PuPt₂ in Fd3̄m by HSE06 => calculated energy gap 0.00 eV [experiment: band gap = 0 eV (MgCu2 type, metallic, no gap)]
Ba2WGaO6 in Fm-3m by PET-MAD-S 1.6 (machine-learned potential) => longitudinal wave speed c_L in a polycrystal 5.940 km/s, transverse sound velocity v_t of the polycrystalline aggregate 3.429 km/s, θ_D from elastic constants 483.3 K
Zr₈Co₂N in C2/m by SevenNet-0 (machine-learned potential) => average volume per atom 18.9 A^3/atom
face-centered cubic molybdenum by PBEsol+DMFT => largest paramagnetic-state d-shell local moment at long times 0.125 μB, max. instantaneous d moment 1.775 μB, quasiparticle mass renormalization 1.132
BaTiO3 in Amm2, +1.5% shear strain between [010] and [100] by PBEsol (remark: doubtful) => hole effective mass (harmonic mean over directions) 1.205 m_e
Hg₄Zn₄Se₇Te in P3m1 by r2SCAN => E_f -0.48 eV per atom
HfGa2-type TiAl₂, -0.75% (001) biaxial strain by PET-OMAD-S (machine-learned potential) => strain energy 1.093 meV/atom, average of the two in-plane principal stresses (tension taken as positive) -1.659 GPa
TaMoAsBi in Imm2 by LAK => DOS near E_F (about ±0.2 eV) 0.623 states/eV per atom, mean carrier speed at the Fermi energy 4.010 10⁵ m/s
Ca₂NiN₂ in C2/m, uniaxial strain ε = +0.5% along [010] by r²SCAN+rVV10 => DOS near E_F (about ±0.2 eV) 0.252 states/eV per atom, strain energy 0.216 meV/atom, applied uniaxial stress (σ > 0 for tension) 0.947 GPa
KCuC2N2 in R-3m by HSE06 => mass per unit volume 1.747 g cm⁻³, mean nearest-neighbour (NN) spacing 1.569 Å, c-axis lattice parameter 26.78 Å, mean Cu-site bond distance (CN = 2) 1.859 Å [experiment: KCuC2N2 (P21/c): density = 2.38 g/cm³]
CuGa2PS2 in I-4m2, +3% uniaxial strain along [001] by r2SCAN => average volume per atom 19.4 A^3/atom
TiTaNiSi₃ in Amm2 by MACE-MPA-0 (machine-learned potential) => average volume per atom 14.3 A^3/atom